amorphous SiO2 with 4.1 OH per nm², band of the symmetric C-H stretch of CH2 bonded to C and Si (one mode per cell) at the reacting site after the step O-H* + O-Si(nPr)Cl2* → (O)2Si(nPr)Cl* + HCl (earlier: Si(nPr)Cl3 binds at O-H and loses Cl as HCl), 1.5 nm² cell; rev-vdW-DF2 (remark: not checked against measurements; one small patch, and a learned potential made the glass; the product may have lower forms); infrared intensity (per cell, field normal to the surface): 0.4 km/mol